Simulation summary

Calculations on a Ga atom (bonded to 4 O at 1.81 to 1.86 Å) (the higher in coupling of 2 such) in amorphous InGaZnO4 with a low mass density of 5.24 g cm⁻³ (quenched, defect-free, sample ID 8) with LAK on r²SCAN geometries (remark: such values missed their lab check; a learned potential made the glass) yield a ⁷¹Ga quadrupolar coupling constant C_Q of 18.3 MHz. With HSE06 on r²SCAN geometries, we obtain for a Ga atom (bonded to 4 O; 2.78 Å from the defect) at an O vacancy holding two H (charge +2; as one H on metal and a hydroxyl; the missing O was bonded to 3 Ga; nearest metals Ga at 1.8 Å, Ga at 1.9 Å, Ga at 2.2 Å, Ga at 2.8 Å and Ga at 2.9 Å) in amorphous Ga2O3 (remark: such values missed their lab check; a learned potential made the glass) a ⁷¹Ga quadrupolar coupling constant C_Q of 19.0 MHz. With LAK on r²SCAN geometries, we obtain for a Ga atom (bonded to 4 O; 3.76 Å from the defect) at interstitial H (charge -1; as H on metal; nearest metals Zn at 1.6 Å, In at 1.8 Å, In at 3.2 Å, In at 3.4 Å and Ga at 3.5 Å) in amorphous 2:1:1 indium-gallium-zinc oxide (remark: such values missed their lab check; a learned potential made the glass; usually not the lowest form at this charge; includes a lasting rearrangement of the glass) a ⁷¹Ga quadrupolar coupling constant C_Q of -7.9 MHz. With LAK on r²SCAN geometries, we obtain for a Ga atom (with a share of the trapped electrons; neighbours O at 1.86, 1.90 and 1.91 Å; nearest metal In at 2.60 Å; 3.02 Å from the defect) at an O vacancy holding one H (charge -1; as H on metal; the missing O was bonded to 1 In, 1 Ga and 1 Zn; nearest metals Ga at 1.7 Å, In at 2.1 Å, Zn at 2.5 Å, Ga at 2.9 Å and Ga at 3.1 Å) in amorphous 1:2:1 indium-gallium-zinc oxide (remark: such values missed their lab check; a learned potential made the glass; it may ionize in a larger cell; metals trap two of the electrons, and in HSE06 such forms are almost never as stable as charge +1; the sign means little, as η is near 1) a ⁷¹Ga quadrupolar coupling constant C_Q of -15.7 MHz and an electric field gradient asymmetry parameter of 0.92.